[DFT (PBEsol)] Hg2K2AsSb in P3m1, (11-20) surface, 9.3 Å thick: EA = 3.11 eV
[r2SCAN meta-GGA] InCuSrSe3 in P2_1/m, (010) surface, 8.1 Å thick: EA = 3.57 eV
[HSE06 hybrid DFT] MnCuSrSe3 in Cmcm, (110) surface, 7.5 Å thick (remark: doubtful): EA = 4.47 eV
[optPBE-vdW] scheelite-type BiLiF4, (001) surface, 11.2 Å thick: EA = 3.43 eV
[HSE06 hybrid DFT] CdCaPH in P6_3mc, (11-20) surface, 8.4 Å thick: EA = 2.43 eV
[DFT-LDA] In5Cl3I2 in C2/m, (010) surface, 9.5 Å thick: EA = 3.04 eV
[DFT-LDA] TlCsF2 in C2/m, (001) surface, 5.4 Å thick: EA = 1.80 eV
[OFR2] Ga2PAs, thin film exposing the (010) face, ~14 Å thick ({11-20} of the parent hexagonal lattice), outermost As replaced by Sb: EA = 4.10 eV
[DFT-LDA] Tl2HSBr, (100) film, about 12 Å thick (on the ordered crystal's own axes): EA = 3.36 eV
[HSE06 hybrid DFT] CaAuSb, (10-10) film, about 8 Å thick, with Ag for the outermost Au: EA = 3.74 eV
[DFT-LDA] CdI2 in P-3m1, 2D sheet, layer count 4: EA = 4.27 eV
[HSE06 hybrid DFT] URb2O4 in I4/mmm, (100) surface, 8.7 Å thick: EA = 1.21 eV
[DFT (PBEsol)] ZnSe in Pmmn, (010) surface, 12.3 Å thick: EA = 3.96 eV [experiment: ZnSe (F-43m): electron affinity 4.09 eV (300 K)]
[DFT (PBEsol)] CaAs in P-62m, (10-10) surface, 4.5 Å film: EA = 2.76 eV
[r²SCAN+D3(BJ)-ATM] HfPtSe2Te2 in Cm, sheet, 2 layers (remark: doubtful): EA = 4.90 eV
[r2SCAN meta-GGA] Ge5S2Se2Te in Cm, (010) surface, 7.8 Å film: EA = 4.04 eV
[vdW-DF-cx] ZnBeTe2 in I-42d, (110) surface, 10.3 Å thick: EA = 3.50 eV
[r²SCAN+D3(BJ)-ATM] NbVO4 in I4_1/a, (001) surface, 5.1 Å thick: EA = 4.82 eV
[DFT (PBEsol)] Bi2HgCaBa in Cmc2_1, (010) surface, 9.3 Å thick: EA = 2.18 eV
[r2SCAN meta-GGA] Sr2ZnPBi in P2_1/m, (010) surface, 4.5 Å thick: EA = 2.67 eV
[HSE06 hybrid DFT] Sn2CdPbTe4 in C2/m, (010) surface, 4.4 Å thick: EA = 3.62 eV
[rVV10] AlGaSeS in P3m1, 2D sheet, layer count 2 (remark: doubtful): EA = 3.60 eV
[rVV10] ZnSn3O4 in Amm2, 2D sheet, layer count 3 (remark: doubtful): EA = 3.13 eV
[HISS+SOC] Ba2CaSeO6 in Fm-3m, (110) surface, 8.7 Å film: EA = 2.68 eV